Computed values

monoclinic zirconium(IV) oxide [P2_1/c], Ge-vacancy pair (Ge_{Zr}–V_{O}), charge +1, spin 1/2, on the O site with 3 Zr at a mean 2.09 Å, about C1 symmetry, nucleus: O with 1 Ge at 2.09 Å and 3 Zr at 2.15 to 2.29 Å, 2.09 Å from the atom with the most spin
functional: r2SCAN on HSE06 geometries
remark: this charge is never the stable one
electric quadrupole interaction constant eQV_zz/h of O-17: -2.77 MHz
spin density integrated over the atom's Voronoi cell: 0.102 electrons

monoclinic hafnium(IV) oxide [P2_1/c], Lu-Li pair (Lu_{Hf}–Li_{i}), charge +1, spin 1/2, about C1 symmetry, nucleus: O with 3 Hf at 2.04 to 2.17 Å, 2.72 Å from the atom with the most spin
functional: r2SCAN on HSE06 geometries
electric quadrupole interaction constant eQV_zz/h of O-17: -1.43 MHz
spin density integrated over the atom's Voronoi cell: 0.086 electrons

ordered Hf0.5Zr0.5O2 [Pc], La-Ti pair (La_{Zr}–Ti_{Hf}), polar orthorhombic phase, Hf and Zr in alternate (001) planes, charge -2, spin 1/2, about C1 symmetry, nucleus: O with 1 Hf at 2.08 Å, 2 Zr at 2.08 to 2.19 Å and 1 Ti at 2.48 Å, 2.48 Å from the atom with the most spin
functional: r2SCAN on HSE06 geometries
electric quadrupole interaction constant eQV_zz/h of O-17: -1.29 MHz
spin density integrated over the atom's Voronoi cell: 0.009 electrons